First-principles data

Y4MgRu2Cu [R-3m]
functional: r2SCAN
absorption cross section per unit volume of a small sphere in water from 400 to 700 nm: 18 μm²/μm³
absorption cross section per unit volume of a small sphere in water from 700 to 1350 nm: 7.0 μm²/μm³

orthorhombic TaTe$_2$ [Pnma]
functional: r2SCAN+rVV10
absorption cross section per unit volume of a small sphere in water from 400 to 700 nm: 13 μm²/μm³
absorption cross section per unit volume of a small sphere in water from 700 to 1350 nm: 7.1 μm²/μm³

tetragonal LiCaSnN [I4mm]
functional: r2SCAN
absorption cross section per unit volume of a small sphere in water from 400 to 700 nm: 30 μm²/μm³
absorption cross section per unit volume of a small sphere in water from 700 to 1350 nm: 4.7 μm²/μm³

monoclinic SrIrAl$_{11}$ [C2/m]
functional: r2SCAN
absorption cross section per unit volume of a small sphere in water from 400 to 700 nm: 8.9 μm²/μm³
absorption cross section per unit volume of a small sphere in water from 700 to 1350 nm: 2.5 μm²/μm³